| Crystal | Symmetry | Method | ΔEf [eV per atom] | experiment |
|---|---|---|---|---|
| orthorhombic magnesium chloride fluoride (MgClF) | #59 | r2SCAN | -2.9 | - |
| orthorhombic Ra2ZnBi2 | #72 | r2SCAN+rVV10 | -0.8 | - |
| trigonal LiLaCu2P2 | #164 | r2SCAN | -0.9 | - |
| orthorhombic RaBiO3 | #74 | r2SCAN | -1.9 | - |
| cotunnite-type manganese(II) fluoride | - | r2SCAN+U+rVV10 | -2.9 | MnF2 (P42/mnm): formation enthalpy -189 kcal/mol (single crystal, 298 K) |
| HfPd2 | I4/mmm | PBE | -0.8 | - |
| triclinic MgFeF6 | #2 | r2SCANh | -2.8 | - |
| tetragonal YIrPtGa2 | #129 | PBE | -0.8 | - |
| trigonal CsAg3Se2 | #164 | HSE06 | -0.6 | - |
| tetragonal SrGaSn2 | #129 | r2SCAN | -0.4 | - |
| tetragonal MnFeO2 | #115 | r2SCAN+U | -1.7 | - |
| monoclinic ZrTiCl6 | #5 | r2SCAN+rVV10 | -2.1 | - |
| trigonal CuNb2S4 | #156 | r2SCAN+rVV10 | -1.1 | - |
| tetragonal CsMo2OBr5 | #123 | r2SCAN+U+rVV10 | -1.1 | - |
| LaYO2I2 | P21/m | HSE06+D3 | -3.0 | - |
| orthorhombic NaSi2N3 | #36 | r2SCAN+rVV10 | -1.3 | - |